Computed values

Task: estimate the harmonic transition-state theory on optB88-vdW//rev-vdW-DF2 result for the reaction Mo(PhEt)2* → Mo(cyclo[C(CHCH3)CHCHCHCHCH])(PhEt)* + H* on Mo(110) precovered with 9.1 O per nm² (1.75 nm² cell, PhEt: ethylbenzene) (remark: the same calculation in rev-vdW-DF2 missed its lab check on clean surfaces' barriers).
Answer: base-10 logarithm of the per-site reverse rate constant in s⁻¹ at 300 °C and unit coverages -6.3